| Crystal | Case | Theory | Remark | Result |
|---|---|---|---|---|
| H-covered GaP(001)-2×2 | reaction H(g) + H* → H2(g) (abstraction by a radical) at a surface P atom, one H on each dimer, 1.18 nm² cell | r2SCAN+rVV10 | not checked against measurements | energy of the separated products relative to the separated reactants -1.26 eV |
| step in which adsorbed RuCl2(CO)3 and adsorbed AlH2 react to give adsorbed RuCl(CO)3 and adsorbed AlH2Cl on Al-terminated RuAl(100) | - | RPBE//rev-vdW-DF2 | this method puts whole depositions too far uphill | reaction energy E$_{rxn}$, non-interacting separate adsorbates -0.69 eV |
| CHC(O)CHCC(C)CC* + O* → CCC(C)CCHC(C)O* + OH* step on the (10-11) surface of Ru | - | r2SCAN+rVV10//rev-vdW-DF2 | not checked against measurements | reaction energy E$_{rxn}$, non-interacting separate adsorbates 0.43 eV |
| the reaction Al(N(CH3)2)F2* → AlF2* + N(CH3)2* on Al/Ir-terminated IrAl(110) | - | optB88-vdW//rev-vdW-DF2 | this method puts whole depositions too far uphill | reaction energy E$_{rxn}$, non-interacting separate adsorbates 0.50 eV |
| elementary step AlH$_{2}$(CH$_{3}$)* → AlH$_{2}$* + CH$_{3}$* on θ-CuAl$_{2}$(001) with Al termination | - | RPBE//rev-vdW-DF2 | this method puts whole depositions too far uphill | reaction energy E$_{rxn}$, non-interacting separate adsorbates 0.27 eV |
| the reaction CH3NH* → CH3* + NH* on Ir(111) | - | rev-vdW-DF2 | not checked against measurements | reaction energy E$_{rxn}$, non-interacting separate adsorbates -0.28 eV |
| decomposition of adsorbed Al(CH3)Cl2 to adsorbed AlCl2 and adsorbed CH3 on the Mo(111) surface | - | rev-vdW-DF2 | this method puts whole depositions too far uphill | reaction energy E$_{rxn}$, non-interacting separate adsorbates 0.11 eV |
| reaction of adsorbed MoONCl$_{3}$ with adsorbed H to produce adsorbed MoONCl$_{2}$ and HCl on the Mo/N-terminated (001) surface of β-Mo$_{2}$N | - | rev-vdW-DF2 | this method puts whole depositions too far uphill | reaction energy E$_{rxn}$, non-interacting separate adsorbates 0.60 eV |
| 2×1-reconstructed Si(001) with rebonded SB steps, otherwise H-terminated | reaction C2H2(g) → C2H2* (addition to dangling bonds; one C atom bonds to each site) at the two atoms of the upper terrace's last dimer (bare Si and bare Si), 4.73 nm² cell | HSE06-D3(BJ)//r2SCAN+rVV10 with a ωB97M-V cluster correction | not checked against measurements | reaction energy relative to the separated reactants -3.11 eV |
| the reaction CH3CCH* → CH2CCH* + H* on Si-terminated PtSi(011) (axes b < a < c) | - | rev-vdW-DF2 | not checked against measurements | reaction energy E$_{rxn}$, non-interacting separate adsorbates 0.36 eV |
| the reaction 2 NH2* → NH3* + NH* on N-terminated ε-TaN(10-11) | - | optB88-vdW//rev-vdW-DF2 | not checked against measurements | reaction energy E$_{rxn}$, non-interacting separate adsorbates 0.60 eV |
| hydroxylated monoclinic ZrO2(-111), with 4.5 bridging OH per nm² | reaction MoO2Cl2 → MoO2Cl* + Cl*, 1.33 nm² cell | optB88-vdW//r2SCAN+rVV10 | not checked against measurements; other bonds change too | reaction energy to the adsorbed products, relative to the separated reactants -2.32 eV |
| the reaction CH3CH2CH* → CH3CH2C* + H* on N/Ti-terminated TiN(100) | - | rev-vdW-DF2 | not checked against measurements | reaction energy E$_{rxn}$, non-interacting separate adsorbates 0.79 eV |
| 4H-SiC(0001), with one H on each top Si atom | reaction Si-H* + RuCp2 → Si-Ru(C5H5)* + CpH (RuCp2 = bis(cyclopentadienyl)ruthenium), 0.98 nm² cell | rev-vdW-DF2//r2SCAN+rVV10 | not checked against measurements; on the hexagonally stacked one of this polytype's two terraces; the gaseous product is hardly bound there | reaction energy to the adsorbed products, relative to the separated reactants 2.19 eV |
| amorphous HfO2 with 6.7 OH per nm² | reaction O-H* + Hf(NMe2)4 → O-Hf(NMe2)3* + HNMe2 (Hf(NMe2)4 = tetrakis(dimethylamido)hafnium) at a full inhibitor layer of butylphosphonic acid (bound by BuPO3H2 + OH* → PC4H10O3* + H2O; 3.3 per nm²), less one molecule per cell,, 1.19 nm² cell | rev-vdW-DF2//r2SCAN+rVV10 | not checked against measurements; one patch of a glass that a learned potential made; other bonds change too | reaction energy to the adsorbed products, relative to the separated reactants -2.33 eV; reaction energy between isolated reactants and isolated products -2.26 eV |
| H-terminated Si$_{0.5}$Ge$_{0.5}$(001)-(2×1), pseudomorphically strained to Si (−2.0%) | reaction SiH2(g) + H* → SiH3* (insertion in a surface bond) at a surface Si atom, 2.36 nm² cell | r2SCAN+rVV10 | not checked against measurements; a structure isn't fully relaxed; one random arrangement of the alloy | reaction energy relative to the separated reactants -2.99 eV |
| elementary step cyclo[CH$_{2}$CH$_{2}$CHCHCH$_{2}$CHCHCH]* + O* -> cyclo[CH$_{2}$CHCHCHCH$_{2}$CHCHCH]* + OH* on the Rh(111) surface | - | RPBE//rev-vdW-DF2 | not checked against measurements | reaction energy E$_{rxn}$, non-interacting separate adsorbates 0.05 eV |
| step in which adsorbed TiI4 and adsorbed SiCl3 react to give adsorbed TiI3 and adsorbed SiCl3I on Si-terminated C54-TiSi2(111) | - | r2SCAN+rVV10//rev-vdW-DF2 | this method puts whole depositions too far uphill | reaction energy E$_{rxn}$, non-interacting separate adsorbates 0.25 eV |
| Mo native oxide, modeled as a-MoO$_{3}$ with 4.1 OH/nm² | reaction O-[C6H11]* + HfCl4 → O-HfCl3* + [C6H11]Cl at a full inhibitor layer of 3-hexyne (bound by hexyne + H* → C6H11*; 2.7 per nm²), 1.46 nm² cell | optB88-vdW//r2SCAN+rVV10 | not checked against measurements; one patch of a glass that a learned potential made; other bonds change too | reaction energy to the adsorbed products, relative to the separated reactants -0.69 eV; reaction energy between isolated reactants and isolated products -0.07 eV |
| amorphous SiO$_{2}$ with a methylated surface, used as a model of SiOCH, having 2.8 Si-CH$_{3}$ and 1.4 OH per square nanometer | reaction OH* + ethanedithiol → C2H5S2* + H2O (ethanedithiol = 1,2-ethanedithiol), 1.45 nm² cell | ωB97M-V//r2SCAN+rVV10 with a CCSD(T) cluster correction | not checked against measurements; one patch of a glass that a learned potential made; the slab may have a lower form | reaction energy to the adsorbed products, relative to the separated reactants 0.02 eV; reaction energy between isolated reactants and isolated products 0.25 eV; energy cost of desorbing the volatile by-product 0.23 eV |
| surface reaction AlF(ads) + H(ads) → Al(ads) + HF(ads) on Al/Ni-terminated NiAl(110) | - | RPBE//rev-vdW-DF2 | this method puts whole depositions too far uphill | reaction energy E$_{rxn}$, non-interacting separate adsorbates 2.36 eV |
| hydrogenated amorphous silicon carbonitride (SiCN:H) with 39% H (modelled as Si36N22C28H54) | reaction Si-C + CH3OH → Si-OCH3 + H-C of one molecule with one Si-C bond, mean over 3 typical bonds | rev-vdW-DF2 on r2SCAN+rVV10 geometries | the same calculation in r2SCAN+rVV10 missed its lab check on reaction energies; the glass is a bond-switching model; many such bonds gave no path | E(product) − E(empty glass) − E(free molecule) 0.80 eV |
| reaction cyclo[CH2CH2CH2CH2CH2CH]* → cyclo[CH2CH2CH2CH2CHCH]* + H* on Al-terminated γ-TiAl(110) | - | RPBE//rev-vdW-DF2 | not checked against measurements | reaction energy E$_{rxn}$, non-interacting separate adsorbates 0.03 eV |
| a-Al$_{2}$O$_{3}$ with a surface OH coverage of 7.2 per nm² | reaction O-[C4H12NSi]* + MoOF4 → O-MoOF3* + [C4H12NSi]F at a full inhibitor layer of bis(dimethylamino)dimethylsilane (bound by SiMe2(NMe2)2 + H* → SiC4H12N* + C2H7N; 1.8 per nm²), 1.11 nm² cell | HSE06-D3(BJ)//r2SCAN+rVV10 | not checked against measurements; one patch of a glass that a learned potential made; other bonds change too; the slab has a lower form | reaction energy to the adsorbed products, relative to the separated reactants -1.06 eV; reaction energy between isolated reactants and isolated products -0.46 eV |
| reaction Co(tmeda)Cl2* + SiI3* → Co(tmeda)Cl* + SiClI3* on Si-terminated CoSi2(111) | tmeda: tetramethylethylenediamine | rev-vdW-DF2 | this method puts whole depositions too far uphill | reaction energy E$_{rxn}$, non-interacting separate adsorbates 0.05 eV |
| CH$_{3}$CH(CH$_{3}$)NC(CH$_{3}$)NC(CH$_{2}$)CH$_{2}$* + O* → CH$_{3}$C(CH$_{3}$)NC(CH$_{3}$)NC(CH$_{2}$)CH$_{2}$* + OH* step on the (111) surface of Cu | - | r2SCAN+rVV10//rev-vdW-DF2 | not checked against measurements | reaction energy E$_{rxn}$, non-interacting separate adsorbates 0.28 eV |
| a-Si$_{3}$N$_{4}$ surface bearing 4.3 NH$_{2}$ groups and 4.3 NH groups per nm² | reaction [C6H5S]* + HfCl4 → Cl* + [C6H5S]HfCl3 at a full inhibitor layer of benzenethiol (bound by PhSH + NH2* → C6H5S* + NH3; 3.4 per nm²), less one molecule per cell,, 1.16 nm² cell | HSE06-D3(BJ)//r2SCAN+rVV10 | not checked against measurements; its edge-sharing tetrahedra may be unusually reactive; one patch of a glass that a learned potential made; the slab has a lower form | reaction energy to the adsorbed products, relative to the separated reactants -0.97 eV; reaction energy between isolated reactants and isolated products 0.76 eV |
| step in which adsorbed AlH(CH$_{3}$)$_{2}$F and adsorbed TaF$_{4}$ react to give adsorbed Ta(CH$_{3}$)F$_{4}$ and adsorbed AlH(CH$_{3}$)F on Al-terminated Al$_{3}$Ta(110) | - | rev-vdW-DF2 | this method puts whole depositions too far uphill | reaction energy E$_{rxn}$, non-interacting separate adsorbates -0.01 eV |
| a-TiO$_{2}$ with a surface OH coverage of 4.1 per nm² | reaction O-[C6H11]* + MoCl5 → O-MoCl4* + [C6H11]Cl at a full inhibitor layer of 3-hexyne (bound by hexyne + H* → C6H11*; 2.7 per nm²), less one molecule per cell,, 1.46 nm² cell | rev-vdW-DF2//r2SCAN+rVV10 | not checked against measurements; one patch of a glass that a learned potential made; the separated products may be too high | reaction energy between isolated reactants and isolated products -0.50 eV |
| OSG (SiCOH) with one methyl group per three Si atoms (modeled as Si$_{30}$C$_{10}$O$_{55}$H$_{30}$) | reaction Si-O + H2O → Si-OH + H-O of one molecule with one Si-O bond, at one 1.64 Å bond picked for a low transition state, with the attacked Si bonded to 3 O and 1 C, and the leaving O to 2 Si at an angle of 124° to the bond | PBE0-D3(BJ) on r2SCAN+rVV10 geometries | the same calculation in r2SCAN+rVV10 missed its lab check on reaction energies; the glass is a bond-switching model | E(product) − E(empty glass) − E(free molecule) -0.33 eV |
| the reaction WH2(cyclo[CCHCHCHCH])(Cp)* → WH2(Cp)* + cyclo[CCHCHCHCH]* on W(110) | - | optB88-vdW//rev-vdW-DF2 | this method puts whole depositions too far uphill | reaction energy E$_{rxn}$, non-interacting separate adsorbates 0.25 eV |
| CC(O)CHCO* → OCCHCO* + C* on Co(0001) | - | rev-vdW-DF2 | not checked against measurements | reaction energy E$_{rxn}$, non-interacting separate adsorbates -0.10 eV |